DFT results

polar Pca2_1 Hf₀.₅Zr₀.₅O₂(001) slab between the (110) faces of two molybdenum electrodes shorted together, 8 cation planes, ordered alloy film, bcc Mo strained in-plane to the film, monodomain with abrupt interfaces, P from cubic fluorite, top electrode's first atomic layer swapped entirely for Ta, down-polarized (away from the top interface) | LDA on r2SCAN+rVV10 geometries (remark: not checked against measurements) | ΔΦBn at the top interface vs. the unmodified interface: -0.23 eV